Computed values

- aqueous cleavage of the B-N bond of B(NH₂)(OH)-NHB(NH₂)₂ (a cluster model of boron nitride) by water, 3 further explicit waters, in pure water, associative path: DLPNO-CCSD(T)/CBS//B3LYP-D4 plus ωB97M-V/SMD solvation (remark: this method missed its lab check) free energy of the adduct INT4 relative to the isolated reactants at 25 °C 31.4 kJ mol⁻¹, G(TS5, B–N cleavage) − G(separated reactants) at 25 °C 48.1 kJ mol⁻¹, free energy of the product complex with respect to the isolated reactants at 25 °C -1.2 kJ mol⁻¹
- attack of HF(aq) that breaks the Si–N bond of Si(NH₂)₂(OH)-NHSiH₃ (a cluster representing silicon nitride), 2 further explicit waters, etchant at 1 mol/L, associative path: DLPNO-CCSD(T)/CBS//B3LYP-D4 plus ωB97M-V/SMD solvation (remark: this method missed its lab check) free energy of the adduct INT4 relative to the isolated reactants at 25 °C -59.5 kJ mol⁻¹, free energy of intermediate 5 (adduct) at 25 °C with respect to the separated reactants -7.9 kJ mol⁻¹, G(TS6) − G(separated reactants), H transfer, 25 °C -6.3 kJ mol⁻¹, ΔG(isolated reactants → adduct IM6) at 25 °C -20.2 kJ mol⁻¹, Gibbs energy of the seventh transition state relative to the separated reactants, Si-N breaks, 25 °C -11.3 kJ mol⁻¹, free energy of the product complex with respect to the isolated reactants at 25 °C -73.5 kJ mol⁻¹